First-principles data

Within RPBE ΔSCF on r2SCAN+rVV10 geometries, a surface Ru atom (bonded to 9 Ru, and to S of the adsorbate; level with the adsorbate-free surface's top heavy atom) beside reacted thiophene (rearranged) on clean Ru(0001) (adsorbate coverage of 0.99 per nm²) (remark: its lab check passed, but had no case like this; other products may be lower) is found to have a core-level Ru 3d5/2 binding energy (from the Fermi level, calibrated to one measured line) of 279.77 eV and a core-level Ru 3d5/2 binding-energy shift (relative to the substrate's own line) of -0.22 eV.